{"compound": "initially clean Cu(110) with 8.4 Cl atoms added per nm²", "system": "recoil ejection of Cl from the surface, one trajectory with 4.011 eV imparted along the outward normal to the topmost atom, Cl, held to the surface by 2 Cl-Cu bonds, 0.72 nm² surface cell at 0 K", "method": "r²SCAN molecular dynamics", "local magnetic moment in the atomic spheres of the Cl at 13.13 fs [μB]": 0.00, "local magnetic moment in the atomic spheres of the Cl at 24.88 fs [μB]": 0.00, "local magnetic moment in the atomic spheres of the Cl at 42.28 fs [μB]": 0.00, "local magnetic moment in the atomic spheres of the Cl at 64.49 fs [μB]": 0.00}
{"compound": "initially bare TiN(100), then modified (N replaced by 3 Cl: 1.4 per nm²)", "system": "recoil ejection of Cl from the surface, T = 0 K, cell area A = 0.71 nm², E_recoil = 4.37 eV, outward and ⊥ surface, outermost Cl bound to 1 surface Ti, single trajectory", "method": "r²SCAN molecular dynamics", "remark": "the fragment may still share charge with the slab where its flight was stopped", "local magnetic moment in the atomic spheres of the Cl at 10.64 fs [μB]": 0.00, "local magnetic moment in the atomic spheres of the Cl at 23.6 fs [μB]": 0.00, "local magnetic moment in the atomic spheres of the Cl at 39.05 fs [μB]": 0.00, "local magnetic moment in the atomic spheres of the Cl at 55.89 fs [μB]": 0.00, "local magnetic moment in the atomic spheres of the Cl at 72.73 fs [μB]": 0.00}
{"compound": "slab of Si(100)-(2×1) with each dimer atom capped by one H and HCl subsequently added at an areal density of 3.4 nm⁻²", "system": "recoil ejection of Cl from the surface, T = 0 K, cell area A = 1.18 nm², E_recoil = 4.685 eV, outward and ⊥ surface, outermost Cl bound to 1 surface Si, single trajectory", "method": "r²SCAN molecular dynamics", "local magnetic moment in the atomic spheres of the Cl at 10.31 fs [μB]": 0.00, "local magnetic moment in the atomic spheres of the Cl at 22.53 fs [μB]": 0.00, "local magnetic moment in the atomic spheres of the Cl at 37.93 fs [μB]": 0.00, "local magnetic moment in the atomic spheres of the Cl at 59.93 fs [μB]": 0.00, "local magnetic moment in the atomic spheres of the Cl at 136.93 fs [μB]": 0.07}